DFT results

compound; case; method; remark; highest phonon wavenumber at q = 0 (without LO–TO splitting) [1/cm]
L21 SnNi2Ti; external pressure of 8 GPa; PBEsol; without LO-TO splitting; 236